When MgCrO3 in R-3, No. 148 is calculated with r²SCAN, the a is 4.976 Å, the cell length c is 13.67 Å, the ρ_calc is 4.225 g cm⁻³, the average nearest-neighbor distance ⟨dNN⟩ is 1.914 Å and the shortest interatomic contact is 1.884 Å.

We ran r²SCAN on half-Heusler TiNiSb (110) (12.5 Å thick film) and found that its E_vac − EF is 4.4 eV.